RPBE//rev-vdW-DF2 predicts that CO* elimination from Ir(acac)(CO)2* to Ir(acac)(CO)* on Ir(111) precovered by 23.0 B per nm² (1.61 nm² cell, acac: acetylacetonate) (remark: the layer has a lower arrangement that the search missed; the barrier may be far too high, as the path may not begin at the reactant's lowest pose; the surface itself rearranges; the search may have missed a lower arrangement of the layer; it binds differently on the clean surface) has a TS energy shift, covered minus clean surface, gas-referenced of -0.11 eV.